[HSE06] RbCrCl3 (C2/c) (remark: not the ground state): V/N = 29 Å³ per atom